rhombohedral GeTe (11-20) with a tetragonal CdSnP2 (101) overlayer by r2SCAN+rVV10 -> ideal work of separation 0.822 J/m2, minimum atom–atom distance between film and substrate 2.31 Å, interfacial dipole energy -0.169 eV
cubic Li2O (111) grown on orthorhombic Ca2SnO4 (010) by r2SCAN+rVV10 with HSE06 band edges -> valence band offset of Li2O with respect to Ca2SnO4 1.03 eV, conduction band offset of Li2O with respect to Ca2SnO4 3.22 eV
Ca2N/1L ZrNCl junction by r2SCAN+rVV10 with HSE06 band edges (remark: the sheet didn't stay whole; this method failed a lab check: a barrier's change between two contacts, against spectra) -> n-type Schottky barrier height -0.477 eV, p-type Schottky barrier height 3.36 eV
cubic TiN (100) with a hexagonal NiAs (10-10) overlayer by r2SCAN+rVV10 -> ideal work of separation 1.27 J/m2, minimum atom–atom distance between film and substrate 2.60 Å, work function difference (NiAs minus TiN) 2.27 eV
Li3Zn2Be8B3O16 (Pc, monoclinic) by r2SCAN -> V/N 7.5 Å³ per atom
W (111)/1L WSi2N4 junction by r2SCAN+rVV10 with HSE06 band edges (remark: this method failed a lab check: a barrier's change between two contacts, against spectra) -> n-type Schottky barrier height 0.444 eV, p-type Schottky barrier height 2.25 eV
hexagonal CdS (10-10) grown on SnSe (010) [Cmcm] by r2SCAN+rVV10 with HSE06 band edges -> valence band offset of CdS with respect to SnSe -1.64 eV, conduction band offset of CdS with respect to SnSe 0.0666 eV
monoclinic Ga2O3 (100) with a cubic Au (110) overlayer, lattice match 2 by r2SCAN+rVV10 (remark: this method failed a lab check: work of separation) -> ideal work of separation 0.746 J/m2